DFT results

r2SCAN meta-GGA gives V3Al2 [I4/mmm] a volume of 14.3 Å³ per atom.